When ScSbS (P4/nmm) is calculated with r2SCAN, the volume is 22 Å³ per atom.
We ran PBEsol on A15 Mo$_{3}$Sn and found that its volume is 16 Å³ per atom.